First-principles data

optB88-vdW//r²SCAN+rVV10 predicts that trichloro(cyclopentadienyl)hafnium adsorbed on a full inhibitor layer of butanethiol (bound by BuSH + OH* → C4H9S* + H2O; 3.3 per nm²), less one molecule per cell, on a-HfO2 with an OH site density of 6.7 sites/nm² (cell footprint 1.19 nm²) (remark: not checked against measurements; one patch of a glass that a learned potential made) has a molecular adsorption energy, E(surface + molecule) − E(surface) − E(molecule) of -1.55 eV.